Q: What does PBE+D3(BJ) give for SnGeBiSb3Te8 [Cm, #8]?
A: The average nearest-neighbor distance around Bi (CN = 6) is 3.124 angstrom and the average nearest-neighbor distance around Sb (CN = 6) is 3.092 angstrom.

Task: estimate the DFT-PBE result for Ge4InBiSb2Te10 [Pm, #6].
Answer: average nearest-neighbor distance around Bi (CN = 6) 3.156 angstrom and average nearest-neighbor distance around In (CN = 6) 3.100 angstrom